Computed values

CuGe$_8$Rh$_7$ (space group No. 6), reactions: hydrogen, pH: 0
functional: RPBE
HER limiting potential (RPBE): -0.02 V
hydrogen adsorption free energy (RPBE): -0.02 eV

PaPdGa4Sn (space group P4/mmm), reactions: hydrogen, pH: 0, face: (0 0 1)
functional: RPBE
HER limiting potential (RPBE): -0.40 V
hydrogen adsorption free energy (RPBE): 0.40 eV